Computed values

| Crystal | Space group | Case | Functional | Remark | Result |
|---|---|---|---|---|---|
| fluorinated hexagonal (wurtzite) ZnO(10-10) with a surface F density of 11.9 nm⁻² | - | Si atom (bonded to N and 3 C) of intact adsorbed SiMe3(NMe2), adsorbed at a surface density of 0.75 × 10¹⁴ per cm² | PBEsol ΔSCF on r2SCAN+rVV10 geometries | its lab check passed, but had no case like this; the surface is metastable, as it has a lower form; a bond of the surface opens | Si 2p3/2 core-level binding energy (CLBE, from the surface's pre-adsorption vacuum level, aligned to one measured peak) 107.17 eV |
| gaseous NbH | - | name: niobium monohydride | binary-encounter-Bethe (BEB) theory on G0W0 levels//ωB97X-D3(BJ) | not checked against measurements | 50 eV total electron ionisation (EI) cross-section 8.10 Å²; 70 eV total electron ionisation (EI) cross-section 7.89 Å²; 100 eV total electron ionisation (EI) cross-section 7.26 Å²; 200 eV total electron ionisation (EI) cross-section 5.40 Å²; 500 eV total electron ionisation (EI) cross-section 3.04 Å²; 1000 eV total electron ionisation (EI) cross-section 1.81 Å² |
| protonolysis reaction AlH(CH3)(OH)(g) + H2O(g) → AlH(OH)2(g) + CH4(g) | - | - | ωB97X-D3(BJ) | - | Al–O internuclear separation for the new bond in the first-listed product 1.70 Å; Mayer bond order of the new Al-O bond in the first product 1.20; net atomic charge of Al in the first product by Hirshfeld partitioning 0.64 e; r_H–C (new bond in product 2) 1.10 Å; Mayer bond order (MBO) of the newly formed H–C bond in the second product 1.00 |
| a layer of atomic F on the Si-terminated PtSi(011) surface | - | axes b < a < c, 10.1 F atoms/nm² | RPBE on rescaled rev-vdW-DF2 geometries | the same calculation in rev-vdW-DF2 missed its lab check on pure metals; the layer reconstructs the surface, and other reconstructions may be lower; metastable, as a structure with a displaced host atom lies lower | reaction energy per F atom for HF(g) → F* + ½ H2(g), negative if exothermic -1.03 eV |
| molybdenum (Mo) | Im-3m | decohesion at a (100) layer of vanadium atoms substituting for molybdenum, 1 V per 4 primitive in-plane unit cells (planar density 2.52 × 10¹⁴ cm⁻²), electrically neutral cell, fracture plane between layers initially 1.58 Å apart | DFT-r2SCAN | not checked against measurements; r2SCAN probably overstates the clean faces' magnetism | Griffith work of fracture after relaxation (both fracture surfaces together) 6.81 J/m2 |
| monoclinic zirconium dioxide | - | B(i) | DFT-HSE06 | a lower state may be missing; a further charge may be stable; this method missed its lab check | lowest stable charge state q -3 e |
| clean (0001)-oriented α-Al2O3 surface | - | Ti atom (bonded to 4 F, and to 3 O of the surface) of intact adsorbed TiF4, adsorbed at a surface density of 0.73 × 10¹⁴ per cm² | r2SCAN on r2SCAN+rVV10 geometries | partly dissociated, with a bond stretched by over 18%; less sure, as electrons probably drifted into a level that the hole pulls down | Bader charge on Ti in the core-hole state, including the charge of the hole 2.15 e; adsorbate Bader electron gain in the core-hole state (overstates charge transfer) 0.87 |
| missing O atom near the interface of a HfSiO4 film on Si(001) | - | 5.6 Å into the amorphous HfSiO4 from interface 1, the upper (001) face of Si against HfSiO4, at a site bonded to 1 Hf + 1 Si, Fermi level at the VBM of Si, against O2 molecules | HISS | one site in one model; not checked against measurements | formation energy (q = +1) 6.13 eV; formation energy (q = 0) 6.04 eV |
| amorphous In-Ga-Zn oxide (In:Ga:Zn = 1:1:2) | - | O atom (bonded to 1 In, 1 Ga and 1 Zn; 3.61 Å from the defect) at an O vacancy (charge +2; the missing O was bonded to 4 Zn; nearest metals Zn at 1.9 Å, Zn at 2.2 Å, Zn at 2.4 Å, Zn at 2.7 Å and Zn at 2.9 Å) | DFT-r2SCAN | not checked against measurements; a learned potential made the glass; without the cell's charged background, about 0.2 eV higher per unit of positive charge; with the core hole its sign may differ | O 1s binding energy shift without final-state effects, relative to the O average in the defect-free film 0.18 eV; initial-state chemical shift of the O 1s XPS binding energy from the same atom's defect-free value 0.03 eV |
| LaF3(0001) | - | ligand transfer F* + GeCl4 → Cl* + GeFCl3, which hands Cl to a top La atom (originally bonded to 9 F), 1.33 nm² cell | rev-vdW-DF2//r2SCAN+rVV10 | r2SCAN+rVV10 missed its lab check on barriers; other bonds change too; the saddle may be that of another motion | activation energy from the initial state 0.63 eV; energy of the TS referenced to the separated reactants 0.12 eV; backward barrier from an intermediate 0.79 eV; E_a,overall (largest rise from any state to a later one, incl. desorption) 0.69 eV |
| amorphous Ga-Zn oxide (Ga:Zn = 2:1) | - | Ga atom (neighbours O at 1.84, 1.84, 1.84 and 1.92 Å; nearest metal Ga at 3.03 Å; 4.82 Å from the defect) at an O vacancy (charge +1; the missing O was bonded to 2 Ga and 1 Zn; nearest metals Ga at 1.7 Å, Ga at 1.8 Å, Zn at 2.1 Å, Zn at 3.1 Å and Ga at 3.3 Å) | HSE06 on r2SCAN geometries | not checked against measurements; a learned potential made the glass; this method's Ga and In couplings were 30 to 70% too small in two measured radicals; the isotropic part lacks core polarization; this form is never the stable one in HSE06 | isotropic ⁶⁹Ga hyperfine interaction A_iso 77.7 MHz; smallest-magnitude ⁶⁹Ga A-tensor principal value 75.7 MHz; principal value of A(⁶⁹Ga) with the second-largest magnitude 76.0 MHz; ⁶⁹Ga hyperfine principal value (largest in magnitude) 81.2 MHz |
| isolated Ni adatom on Au(111) under 1.5% biaxial tensile strain | - | - | RPBE | the same calculation in r2SCAN+rVV10 missed its lab check on metal adatoms | atomic adsorption energy with respect to the isolated atom (negative means binding) -2.587 eV |